Computed values

| crystal | theory | work of separation [J/m²] | shortest distance across [Å] | interface dipole [eV] |
|---|---|---|---|---|
| film of tetragonal ScVO4(101) on GaSe(0001) [P6_3/mmc] | r2SCAN+rVV10 | 0.355 | 3.06 | 0.358 |
| film of cubic GaN(111)A on orthorhombic AgCd2GaS4(110) | r2SCAN+rVV10 | 1.69 | 2.22 | -1.17 |